{"formula": "Ca₄N₂ClI", "sg": "R-3m", "xc": "r²SCAN", "electron band mass [m_0]": 0.57}
{"formula": "SnSc₂MgO₆", "sg": "R3", "case": "P = 4 GPa", "xc": "r²SCAN", "remark": "without LO-TO splitting", "ω_max(Γ) [cm^-1]": 668}
{"formula": "Be₃Ca", "sg": "P6₃/mmc", "xc": "DFT-LDA", "density of states within about 0.4 eV of the Fermi energy [states/eV per atom]": 0.453}
{"formula": "ZnNi₅Se", "sg": "P4/mmm", "xc": "GGA-PBEsol", "remark": "doubtful: the average over energy may be far from the value at the Fermi level itself, and can even change the other way", "density of states within about 0.2 eV of the Fermi energy [states/eV per atom]": 0.450}